Simulation summary

Ti<sub>3</sub>TaMn<sub>2</sub> (P4/mmm, #123); DFT (PBEsol); bulk modulus B 179 GPa